Computed values

Calculations on InB6Sb7 [No. 160] with DFT (PBE) yield a density of states within about 0.4 eV of the Fermi energy of 0.197 states/eV per atom.

With DFT (PBEsol), we obtain for ZrN [No. 194] (started as wurtzite) a density of states within about 0.4 eV of the Fermi energy of 0.418 states/eV per atom and a total energy with respect to the NiAs structure type of -170.8 meV atom⁻¹.

With AM05, we obtain for CoAgCu [No. 156] (+3% shear strain between [11-20] and [0001]) a density of states within about 0.4 eV of the Fermi energy of 0.869 states/eV per atom and a maximum local spin moment of 1.618 Bohr magnetons.

Calculations on hexagonal Laves phase HfAl2 (+3% biaxial strain in the (0001) plane, other dimensions held) with AM05 (remark: doubtful: the average over energy may be far from the value at the Fermi level itself, and can even change the other way) yield a density of states within about 0.4 eV of the Fermi energy of 0.412 states/eV per atom.

Calculations on Ni5Cu3Al4 [No. 156] (at 10 GPa) with DFT (PBEsol) yield a density of states within about 0.4 eV of the Fermi energy of 0.462 states/eV per atom.

Calculations on AuCuSn2 [R-3] (+2% biaxial strain in the (0001) plane) with DFT (PBE) yield a density of states within about 0.4 eV of the Fermi energy of 0.335 states/eV per atom.

Calculations on V2Se5 [No. 55] with DFT (PBEsol) yield a density of states within about 0.4 eV of the Fermi energy of 0.688 states/eV per atom and a ΔE relative to I4/mmm of -169.6 meV atom⁻¹.

Calculations on In5AlN3As3 [No. 8] (+2.25% uniaxial strain along [010], other dimensions held) with DFT (PBE) yield a density of states within about 0.4 eV of the Fermi energy of 0.063 states/eV per atom, an E_strained − E_unstrained of 3.567 meV atom⁻¹ and a uniaxial tensile stress (negative in compression) of 2.575 GPa.

With SCAN, we obtain for HfZr2Ti3N6 [Cm] (+3% biaxial strain in the (001) plane) a density of states within about 0.4 eV of the Fermi energy of 0.399 states/eV per atom.

With DFT (r2SCAN), we obtain for Mn2Rh2SbPb3 [No. 6] a density of states within about 0.4 eV of the Fermi energy of 0.504 states/eV per atom and a maximum local spin moment of 3.944 Bohr magnetons.

With optB88-vdW, we obtain for ReMoO6 [No. 90] (-1% biaxial strain in the (100) plane) a density of states within about 0.4 eV of the Fermi energy of 0.155 states/eV per atom.

Calculations on Ge2SiC [Pmm2] (at 7.5 GPa) with GFN1-xTB (tight binding) yield a density of states within about 0.4 eV of the Fermi energy of 0.215 states/eV per atom.